First-principles data

1. Hf3Ge2 in P4/mbm, -1.2% biaxial strain in the (001) plane: hybrid DFT (HSE06) electronic DOS in a window of about ±0.2 eV centered on the Fermi energy 0.460 states/eV per atom, energy difference ΔE with respect to the unstrained lattice 5.355 meV per atom, half-trace of the in-plane stress tensor (compression negative) -3.827 GPa
2. monoclinic Li4Si2S5O in No. 8: mBJ calculated energy band gap 2.29 eV